r²SCAN+U predicts that F9K2Ni2 (#156) has an E_form of -2.1 eV atom⁻¹. r²SCAN+rVV10 gives Hg3Au2S4 (C222) an E_form of -0.1 eV atom⁻¹.